MACE-MPA-0+D3(BJ) (machine-learned potential) run on ordered Mg0.5Zn0.5Se (P3m1), neutral Zn vacancy (site 3 of 3), relative to the pure elements, supercell of 36 atoms finished: E_f = 3.31 eV
MGGAC run on BaLaTe2 (R-3m), (10-10) surface, 8.0 Å film finished: vacuum work function = 3.04 eV
DFT-PBEsol run on cadmium(II) sulfide (P1), neutral Cd vacancy (site 6 of 6), periodic cell with 36 atoms finished: mean outward NN displacement Δr around the defect = -0.121 Å, maximum atomic displacement in the host lattice = 0.170 Å
HISS run on TiS (I41md), (100) surface, 11.2 Å film (remark: doubtful: it includes the strain energy of another functional's geometry) finished: surface energy = 2.08 J/m²